First-principles data

In4AlP4As [Imm2], +3% biaxial strain in the (010) plane
functional: HSE06 hybrid DFT
lowest optical-branch frequency at the BZ center (negative for an imaginary mode): 53.89 cm⁻¹

Rb2GeF2Cl4 [No. 12]
functional: HSE06 hybrid DFT
lowest optical-branch frequency at the BZ center (negative for an imaginary mode): -29.70 cm⁻¹

ordered CdS0.75Se0.25 [No. 139]
functional: optB88-vdW
lowest optical-branch frequency at the BZ center (negative for an imaginary mode): 47.04 cm⁻¹

Nb2Ge (niobium germanide) [No. 189]
functional: DFT (PBEsol)
lowest optical-branch frequency at the BZ center (negative for an imaginary mode): 63.16 cm⁻¹